Simulation summary

| Compound | System | Functional | Remark | Result |
|---|---|---|---|---|
| 4H-SiC | substitutional Al impurity at the Si site complexed with a substitutional O impurity at the C site, 4H polytype, charge 0, spin 1/2, on the hexagonal site of C and the quasi-cubic site of Si, about C1 symmetry, nucleus: C with 4 Si at 1.85 to 1.88 Å, 1.85 Å from the atom with the most spin | hybrid DFT (HSE06) | - | ¹³C Fermi contact term a 3.87 MHz; axial component b of the carbon-13 hyperfine tensor (A∥ = a + 2b) 3.67 MHz; Voronoi spin population of the atom 0.041 electrons; Ns↑ − Ns↓ in the atom's PAW sphere 0.001 electrons; p-projected spin magnetization within the atom's PAW sphere 0.009 electrons |
| cubic diamond (C) | Fe at a substitutional site, charge +1, spin 1/2, about D2d symmetry, nucleus: C with 4 C at 1.53 to 1.54 Å, 3.91 Å from the atom with the most spin, mean of 8 alike | r²SCAN on HSE06 geometries | in a test radical the isotropic part was over 25% off the all-electron value | ¹³C Fermi contact term a -1.52 MHz; axial component b of the carbon-13 hyperfine tensor (A∥ = a + 2b) -0.20 MHz |